Calculated properties

| compound | case | method | Bader charge of the reacting Ru atom at the transition state [e] | Bader charge of the reacting C atom at the transition state [e] | Bader charge of the reacting H atom at the transition state [e] |
|---|---|---|---|---|---|
| clean (0001) facet of Ru | reaction Hf(NMe2)4 → C8H23HfN4* + H* (by C-H scission; Hf(NMe2)4 = tetrakis(dimethylamido)hafnium) at a full inhibitor layer of 1,3-dimethylimidazol-2-ylidene (bound by IMe → C5H7N2* + ½ H2; 3.8 per nm²), 1.57 nm² supercell | r2SCAN+rVV10 | 0.01 | 0.45 | -0.17 |